Computed values

Task: estimate the HSE result for K3AuO2 (Pnnm).
Answer: volume 23 Å³ per atom

Q: What does r²SCAN+U give for CaMoF6 (P42/mcm)?
A: The theoretical least direct gap is 1.93 eV.

Task: estimate the r²SCAN result for U3PN4 (R-3m).
Answer: volume 15 Å³ per atom

Task: estimate the r²SCAN+U result for SrNiSi2O6 (C2/c).
Answer: largest atomic moment 1.73 μB, magnetisation 0.00 T and lead of parallel spins over the best other order -2 meV per magnetic atom

Q: What does HSE give for LaAsS (Pnma)?
A: The magnetic moment is 0.0 μB per atom.

Q: What does r²SCAN+U give for K2ZnNiF6 (P4/mmm)?
A: The formation energy is -2.8 eV per atom.

Task: estimate the HSE result for CsFeSe2 (C2/c).
Answer: theoretical least direct gap 2.43 eV and density 4.17 g/cm³

Q: What does r²SCAN+rVV10 give for Na3TaSe4 (P21)?
A: The bulk modulus is 17 GPa.

Q: What does r²SCAN give for Be2NH (Pna21)?
A: The density is 1.82 g/cm³, the energy above competing phases is 164 meV/atom and the cohesive energy is 4.31 eV/atom.

Task: estimate the r²SCAN+U result for MnAs2O7 (R-3).
Answer: theoretical least direct gap 2.53 eV

Task: estimate the r²SCAN result for CaMnFeGe2 (I-4m2).
Answer: density 5.47 g/cm³, energy above competing phases 54 meV/atom, cohesive energy 3.93 eV/atom and states at Fermi level 0.24 per eV per atom

Q: What does r²SCAN give for Ca3Ni5O12 (R3)?
A: The density is 4.77 g/cm³, the energy above competing phases is 99 meV/atom and the cohesive energy is 4.80 eV/atom.